Simulation summary

With LAK on r2SCAN geometries, we obtain for an O atom (bonded to 1 In, 1 Ga and 1 Zn; 3.37 Å from the defect) at an O vacancy holding two H (charge 0; as two H on metals; the missing O was bonded to 2 In and 1 Ga; nearest metals In at 2.0 Å, Ga at 2.0 Å, In at 2.9 Å, Ga at 3.6 Å and Ga at 3.9 Å) in amorphous InGaZnO4 (remark: such values missed their lab check; a learned potential made the glass; includes a lasting rearrangement of the glass) a ¹⁷O quadrupole coupling constant (C_Q) of 5.42 MHz.

With r2SCAN+rVV10, we obtain for the band of the Si-H stretch of SiH3 bonded to O (3 modes per cell) at the reacting site after the step O-H* + SiH3(NiPr2) → O-SiH3* + HNiPr2 on α-cristobalite SiO2(101) with a single-silanol density of 4.9 nm⁻² (1.6 nm² cell) (remark: such values missed their lab check in r2SCAN+rVV10; the product may have lower forms) a position of the band's lowest-lying mode in the harmonic approximation of 2217 1/cm, a highest harmonic frequency in the band of 2240 1/cm, a harmonic wavenumber ν̃ probed by a surface-normal electric field of 2232 1/cm and a harmonic wavenumber for an electric field parallel to the surface of 2224 1/cm.

With harmonic transition-state theory on optB88-vdW//rev-vdW-DF2, we obtain for the reaction Ru(PhEt)(chd)* → Ru(cyclo[C(CHCH3)CHCHCHCHCH])(chd)* + H* on Ru(0001) precovered with 5.0 O per nm² (1.59 nm² cell, PhEt: ethylbenzene, chd: 1,3-cyclohexadiene) (remark: the same calculation in rev-vdW-DF2 missed its lab check on clean surfaces' barriers; may be too fast, as any rise to the separated fragments isn't counted) a log₁₀ of the forward rate constant kf (s⁻¹) at 200 °C of 8.6, a log₁₀ of the forward rate constant kf (s⁻¹) at 300 °C of 9.3 and a log₁₀ of the forward rate constant kf (s⁻¹) at 400 °C of 9.9.